Calculated properties

PET-OMAD-S+D3(BJ) (machine-learned potential) run on Mg4PbSiO8 (P3m1) (remark: doubtful: the cell is unstable against strain in DFT) finished: elastic constant C44 = 44.79 GPa, Poisson's ratio (Hill average) = 0.325, longitudinal speed of sound in a polycrystal = 5.886 km/s, transverse speed of sound in a polycrystal = 2.996 km/s, elastic Debye temperature = 445.9 K